When triclinic lithium sodium carbonate [P1, No. 1] is calculated with DFT-r2SCAN, the nearest neighbours (C–O) is 1.28 Å, the nearest neighbours (Li–O) is 1.86 Å and the nearest neighbours (Na–O) is 2.30 Å.

We ran r²SCAN+rVV10 on hexagonal rubidium potassium oxide Rb6KO4 [P6_3mc, No. 186] and found that its nearest neighbours (K–O) is 2.50 Å and its nearest neighbours (Rb–O) is 2.70 Å.

When orthorhombic intermetallic ScRuIrIn [Pmmm, No. 47] is calculated with DFT-r2SCAN, the nearest neighbours (Ir–In) is 2.77 Å and the nearest neighbours (Sc–Ru) is 2.77 Å.

We ran r²SCAN+U on tetragonal Ca2Cu3O4Br2 [I4/mmm, No. 139] and found that its nearest neighbours (Cu–O) is 1.92 Å, its nearest neighbours (Ca–O) is 2.45 Å and its nearest neighbours (Ca–Br) is 3.13 Å.

We ran DFT-r2SCAN on ZrIrSb [F-43m] and found that its nearest neighbours (Ir–Sb) is 2.74 Å and its nearest neighbours (Zr–Ir) is 2.74 Å.

We ran DFT-r2SCAN on La2Co3PdAs4 [P-4m2] and found that its nearest neighbours (Co–As) is 2.36 Å, its nearest neighbours (Pd–As) is 2.56 Å and its nearest neighbours (La–As) is 3.16 Å.

When rhombohedral yttrium monobromide [R-3m, No. 166] is calculated with r²SCAN+rVV10, the nearest neighbours (Y–Br) is 2.90 Å.

When monoclinic lithium calcium osmium oxide Li2CaOsO6 [P2_1/c, No. 14] is calculated with DFT-r2SCAN, the nearest neighbours (Os–O) is 1.83 Å, the nearest neighbours (Li–O) is 1.98 Å and the nearest neighbours (Ca–O) is 2.25 Å.

We ran DFT-r2SCAN on orthorhombic intermetallic Pd5Pt4Zn [Pmmm, No. 47] and found that its nearest neighbours (Pd–Pd) is 2.67 Å, its nearest neighbours (Pd–Zn) is 2.73 Å, its nearest neighbours (Pt–Zn) is 2.74 Å and its nearest neighbours (Pd–Pt) is 2.76 Å.

We ran r²SCAN+rVV10 on monoclinic rubidium potassium barium bromide Rb2K3BaBr6 [C2/m, No. 12] and found that its nearest neighbours (K–Br) is 3.26 Å, its nearest neighbours (Ba–Br) is 3.29 Å and its nearest neighbours (Rb–Br) is 3.40 Å.

We ran r²SCAN+rVV10 on monoclinic CsAgPuSeS2 [P2_1/m, No. 11] and found that its nearest neighbours (Ag–S) is 2.53 Å, its nearest neighbours (Ag–Se) is 2.70 Å, its nearest neighbours (Pu–S) is 2.71 Å and its nearest neighbours (Cs–S) is 3.51 Å.

When tetragonal intermetallic IrCu2Zn [P4/mmm, No. 123] is calculated with DFT-r2SCAN, the nearest neighbours (Cu–Cu) is 2.59 Å and the nearest neighbours (Ir–Zn) is 2.59 Å.

When orthorhombic SrYON [Pbcm, No. 57] is calculated with DFT-r2SCAN, the nearest neighbours (Y–O) is 2.28 Å, the nearest neighbours (Y–N) is 2.29 Å and the nearest neighbours (Sr–N) is 2.51 Å.

When Ca2MgAl [P4/mmm] is calculated with DFT-r2SCAN, the nearest neighbours (Ca–Al) is 3.24 Å and the nearest neighbours (Ca–Mg) is 3.41 Å.

We ran DFT-r2SCAN on Li3CeS3 [R-3] and found that its nearest neighbours (Li–S) is 2.46 Å and its nearest neighbours (Ce–S) is 2.84 Å.

We ran DFT-r2SCAN on monoclinic lithium radium tantalum nitride Li3Ra2TaN4 [C2/c, No. 15] and found that its nearest neighbours (Ta–N) is 1.96 Å, its nearest neighbours (Li–N) is 2.00 Å and its nearest neighbours (Ra–N) is 2.88 Å.

When UAuSb2 [P4/nmm] is calculated with DFT-r2SCAN, the nearest neighbours (Au–Sb) is 2.88 Å, the nearest neighbours (Sb–Sb) is 3.12 Å and the nearest neighbours (U–Sb) is 3.21 Å.

We ran DFT-r2SCAN on tetragonal intermetallic Ti3Pd2Zn [P4mm, No. 99] and found that its nearest neighbours (Pd–Zn) is 2.64 Å, its nearest neighbours (Ti–Pd) is 2.68 Å and its nearest neighbours (Ti–Zn) is 2.73 Å.

We ran DFT-r2SCAN on ScMgZnIn [Pmmm] and found that its nearest neighbours (Mg–Zn) is 2.98 Å and its nearest neighbours (Sc–In) is 2.98 Å.

When tetragonal potassium chromium trifluoride [P4/mmm, No. 123] is calculated with r²SCAN+U, the nearest neighbours (Cr–F) is 1.99 Å and the nearest neighbours (K–F) is 2.82 Å.

When Sr2MgPt4Al3 [P-4m2] is calculated with DFT-r2SCAN, the nearest neighbours (Pt–Al) is 2.52 Å, the nearest neighbours (Mg–Pt) is 2.63 Å and the nearest neighbours (Sr–Pt) is 3.33 Å.

We ran DFT-r2SCAN on Ce2TaWN6 [P21/c] and found that its nearest neighbours (W–N) is 2.01 Å, its nearest neighbours (Ta–N) is 2.06 Å and its nearest neighbours (Ce–N) is 2.36 Å.

When tetragonal strontium copper silicide SrCu4Si2 [I4/mcm, No. 140] is calculated with DFT-r2SCAN, the nearest neighbours (Cu–Cu) is 2.35 Å, the nearest neighbours (Cu–Si) is 2.41 Å and the nearest neighbours (Sr–Cu) is 3.03 Å.

We ran DFT-r2SCAN on orthorhombic intermetallic CePtGa [Pnma, No. 62] and found that its nearest neighbours (Pt–Ga) is 2.64 Å and its nearest neighbours (Ce–Pt) is 2.96 Å.